Computed values

| Formula | Symmetry | Theory | Heat of formation [eV atom⁻¹] |
|---|---|---|---|
| K2ThTe3O12 | No. 62 | r2SCAN meta-GGA | -1.82 |